DFT results

Within HSE06+D3, Sb₅As₃Se₁₂ [#6] is found to have a theoretical band gap Eg of 1.09 eV.
A (010) slab of Ni₃Sb₂As₂ [#14] (6.4 Å film) was studied in HSE06, where its theoretical band gap Eg equals 0.00 eV.
A (001) slab of Nb₂B₃ [#63] (6.2 Å film) was studied in HSE12s, where its theoretical band gap Eg equals 0.00 eV.
Within HISS, Nb₂Ti₃C₅ [#12] is found to have a theoretical band gap Eg of 0.00 eV.